Formula & Symmetry & System & Functional & Strain energy per atom [meV per atom] & Stress along the uniaxial loading direction (positive for tension) [GPa] \\
\hline
Ba2ZrTiO6 & Fm-3m & +3% uniaxial strain along [001], other dimensions held & rigid-ion Morse (force field) & 8.933 & 6.522 \\